Crystal, Symmetry, System, Functional, Remark, Electron affinity χ [eV]
Br₂CY₂, "R-3m, No. 166", "2D sheet, 2 monolayers", TASK, -, 4.2
Ga2BiSbO8, Cmmm, "(010) surface, 10.0 Å film", PBEsol, -, 7.1
BaP₂Pd₂Sr(11-20) surface, "P-3m1, No. 164", 8.3 Å thick, HISS, doubtful, 3.3
ordered InAs₀.₂Sb₀.₈(100) surface, "I-4, No. 82", 20.3 Å thick, HSE06, -, 3.6
HgSnSe, P3m1, "(11-20) surface, 6.2 Å film", TASK, -, 2.8
Ba₂H₂Te(100) surface, "I4/mmm, No. 139", 13.0 Å thick, vdW-DF3-opt2, -, 2.3
CaSb2F12, -, "neutral F vacancy (site 1 of 6) in a sheet, 30-atom cell", HISS, doubtful, 6.5
AsCuSe₂, -, "(100) thin film, approximately 8 Å thick, indexed in the ordered unit cell, with P on the outermost As sites", HSE06, -, 4.7